Zr substituting for Al in YAG (Y3Al5O12) in Ia-3d (Wyckoff 16a site, 6-fold coordinated by O, mean neighbour distance 1.92 Å) was studied in DD-RSH-CAM (remark: a lower state may be missing; the carriers may be the host's own; a charge may not be stable; a further charge may be stable; this method missed its lab check), where its lowest value of q among the stable charge states equals -1 e.
Within hybrid DFT (HSE06), a Mo interstitial in ferroelectric LiNbO3 (remark: a lower state may be missing; a further charge may be stable; this method missed its lab check) is found to have a lowest value of q among the stable charge states of 0.00 e.
In substituting for Be in wurtzite BeO was studied in DD-RSH-CAM (remark: a charge may not be stable; a further charge may be stable; this method missed its lab check), where its lowest value of q among the stable charge states equals -5 e.
Within hybrid DFT (HSE06), Cu on Hf's site in HfO2 in Pca21 (remark: a further charge may be stable; this method missed its lab check) is found to have a lowest value of q among the stable charge states of -3 e.
Within DD-RSH-CAM, interstitial Mn in alpha-Al2O3 in R-3c (remark: a lower state may be missing; a further charge may be stable; this method missed its lab check) is found to have a lowest value of q among the stable charge states of -2 e.
Within DD-RSH-CAM, Ru substituting for In in InP (remark: a charge may not be stable) is found to have a lowest value of q among the stable charge states of -1 e.
Within DD-RSH-CAM, As substituting for Nb in B-Nb2O5 is found to have a lowest value of q among the stable charge states of -2 e.
Within DD-RSH-CAM, N substituting for Sb in GaSb (remark: a charge may not be stable) is found to have a lowest value of q among the stable charge states of -2 e.
A F interstitial in orthorhombic Ta3N5 was studied in hybrid DFT (HSE06) (remark: a lower state may be missing; this method missed its lab check), where its lowest value of q among the stable charge states equals -1 e.
A Pt interstitial in B-Ta2O5 was studied in DD-RSH-CAM (remark: a lower state may be missing; a further charge may be stable; this method missed its lab check), where its lowest value of q among the stable charge states equals 0.00 e.
Gd substituting for Si in quartz (SiO2) in P3_221 was studied in r2SCAN with HSE06 band edges (remark: this method missed its lab check), where its lowest value of q among the stable charge states equals -1 e.
Cl substituting for Si in C40 MoSi2 was studied in r2SCAN with HSE06 band edges (remark: a charge may not be stable; a further charge may be stable; this method missed its lab check), where its lowest value of q among the stable charge states equals -3 e.
Cr substituting for Mo in 3R-MoS2 was studied in hybrid DFT (HSE06) (remark: a charge may not be stable; this method missed its lab check), where its lowest value of q among the stable charge states equals -2 e.
Within hybrid DFT (HSE06), a Mn interstitial in diamond (C) (remark: a lower state may be missing; a charge may not be stable; this method missed its lab check) is found to have a lowest value of q among the stable charge states of -2 e.
Within hybrid DFT (HSE06), Ti on Hf's site in HfZrO4 in P21 (an ordered alloy) (remark: this method missed its lab check) is found to have a lowest value of q among the stable charge states of -2 e.
S substituting for O in rhombohedral YOF was studied in DD-RSH-CAM (remark: a further charge may be stable; the carriers may be the host's own; a charge may not be stable), where its lowest value of q among the stable charge states equals -4 e.
O substituting for Se in cristobalite-like GeSe2 in I-42d was studied in hybrid DFT (HSE06) (remark: a charge may not be stable; a further charge may be stable; the carriers may be the host's own), where its lowest value of q among the stable charge states equals -2 e.
Zr substituting for C in 4H-SiC (Wyckoff 2a site, 4-fold coordinated by Si, mean neighbour distance 1.89 Å) was studied in r2SCAN with HSE06 band edges, where its lowest value of q among the stable charge states equals -1 e.
Au substituting for In in ZnInGaO4 in R3m was studied in DD-RSH-CAM (remark: a charge may not be stable), where its lowest value of q among the stable charge states equals -2 e.
Cr substituting for B in hexagonal BN was studied in DD-RSH-CAM (remark: a charge may not be stable; this method missed its lab check), where its lowest value of q among the stable charge states equals -2 e.
Sb substituting for Mo in 2H-MoSe2 in P6_3/mmc was studied in hybrid DFT (HSE06) (remark: a charge may not be stable; this method missed its lab check), where its lowest value of q among the stable charge states equals -2 e.
Interstitial O in wurtzite AlN in P63mc was studied in DD-RSH-CAM (remark: a lower state may be missing; this method missed its lab check), where its lowest value of q among the stable charge states equals -2 e.
Within r2SCAN+rVV10 with HSE06 band edges, Sn substituting for W in 2H-WS2 in P6_3/mmc is found to have a lowest value of q among the stable charge states of -2 e.
Re substituting for Si in sinoite (Si2ON2) was studied in hybrid DFT (HSE06) (remark: a charge may not be stable; the carriers may be the host's own), where its lowest value of q among the stable charge states equals -4 e.